crystal; symmetry; system; method; remark; result
Ni3Sn2Sb(100); Cmcm, orthorhombic; 11.8 Å thin film; r²SCAN; -; "mean nearest-neighbour distance 2.536 Å; geometric slab thickness excluding atomic radii 9.859 Å; separation of the closest pair of atoms 2.495 Å"
VTa2NbC4; I-4m2; -; HSE06; -; electronic density of states near the Fermi level (within about 0.4 eV) 0.349 states/eV per atom
AlTaSeS3; C2/m, monoclinic; -; r2SCAN+D3(BJ); -; "avg. distance from S to its 3 NNs 2.424 Å; avg. distance from Se to its 3 NNs 2.585 Å"
K2H2AlOF5; Cmcm, orthorhombic; Co_Al defect, 1-in-4 replacement; r²SCAN; -; substitutional energy 6.78 eV
MnFe6Ge6; P6/mmm, hexagonal; -; v2-sregTM; -; "electronic density of states near the Fermi level (within about 0.4 eV) 0.616 states/eV per atom; spin polarization near EF -33.85 %; maximum atom-resolved spin moment 3.621 μ_B"
Ru3AuAl4; Pmmm, orthorhombic; Co_Ru defect (14-fold site), 1-in-12 replacement; r2SCAN+rVV10; -; electronic density of states near the Fermi level (within about 0.4 eV) 0.206 states/eV per atom
CaO2(001); Immm, orthorhombic; 9.1 Å thin film; SCAN+rVV10; doubtful: it includes the strain energy of another functional's geometry; surface energy 0.94 J m-2
BaZnIn3(100); I4mm, tetragonal; 9.4 Å thin film; r2SCAN+rVV10; -; surface energy 0.86 J m-2